Simulation summary

Within HSE06 (relaxed in HSE06), F on O's site in amorphous InGaZnO4 of low density (5.53 g/cm³) (at an O site originally bonded to Ga at 1.81 Å, Zn at 1.92 Å, In at 2.13 Å) (remark: a learned potential made the glass; not checked against measurements; one site in one model) is found to have a Fermi level, counted upwards from the conduction band minimum, at which the ion takes two electrons and parts into a neutral O vacancy and a distant ion (charge +1) of 0.08 eV.